According to r²SCAN+rVV10, the Bi₂O₂Se(103) [I4/mmm]/NaInSe₂(101̄4) [R3̄m] interface has an interfacial work of separation of 0.822 J/m², a shortest distance across the interface of 2.23 Å and an interfacial dipole energy of 0.0126 eV.